DFT results

(-111) face of monoclinic-phase HfO2 hydroxylated to 2.3 terminal and 2.3 bridging OH nm⁻² with 2.3 coadsorbed H2O nm⁻², surface Hf atom (bonded to 6 O, and to O of the adsorbate; 1.9 Å below the adsorbate-free surface's top heavy atom) beside intact adsorbed acetic acid, at a coverage of 0.76/nm² / PBEsol ΔSCF on r2SCAN+rVV10 geometries (remark: its lab check passed, but had no case like this; its calibration, in a metal, may not carry over; at best metastable, as a reacted form is lower; less sure for a transition metal in a compound) / Hf 4f7/2 binding energy (referenced to the vacuum level of the adsorbate-free surface, calibrated to one measured line): 20.85 eV
amorphous indium zinc oxide with an atomic In:Zn ratio of 1:5, 60 Zn atoms, melt-quench model no. 3, without defects / r²SCAN (remark: not checked against measurements; a learned potential made the glass) / site-to-site standard deviation of the initial-state zinc 1s core-level shift: 0.26 eV / lowest initial-state Zn 1s BE shift relative to the site average: -0.58 eV / ΔBE_max(Zn 1s) (initial-state approximation, referenced to the site average): 0.78 eV
OsAl (space group No. 221), unsupported (110) film with a thickness of 2.97 nm, made, 14-layer slab at 300 K, current in the [1-10] direction / r²SCAN (remark: not checked against measurements) / ballistic conductance per unit width: 37.1 G₀/nm / ballistic electrical conductance divided by cross-section area: 0.969 ×10¹⁵ S/m² / ratio of ballistic conductance per cross-sectional area to that of the bulk: 0.714 / ratio of electrical conductivity to that of the bulk for a common constant relaxation time: 0.560
second transition state in the aqueous cleavage of the Si-O bond of Si(OSiH3)(OH)2-OH (a cluster model of SiO2) by HF with H3PO4, 3 further explicit waters, etchant at 1 mol/L, its parts already together, associative path; at this point: H transfer / B3LYP-D4/C-PCM / distance between the central Si and the leaving O: 1.723 Å / magnitude of the unstable-mode frequency: 550 1/cm